DFT results

a-InGaZnO₄ (low density, 4.75 g/cc), Zn atom (bonded to 4 O at 1.93 to 2.08 Å), defect-free, melt-quenched sample 1 by LAK on r2SCAN geometries (remark: such values missed their lab check; a learned potential made the glass) => electric quadrupole interaction constant C_Q(⁶⁷Zn) 23.1 MHz